Calculated properties

Task: estimate the DFT (PBEsol) result for a (100)-oriented tetragonal SnCoAg₂ surface [No. 129] (4.1 Å thin film).
Answer: average distance from each atom to its closest neighbor 2.571 Å, distance between the top and bottom atomic planes of the slab 2.318 Å and shortest interatomic distance d_min 2.403 Å